A sheet of 2H-SnS2 in P-3m1 (3 layers) was studied in LDA, where its ionization energy equals 6.84 eV. Experiment gives SnS2 (P-3m1) an ionisation energy of 6.44 eV (single crystal, 300 K, slight surface contamination, possible band bending, XPS).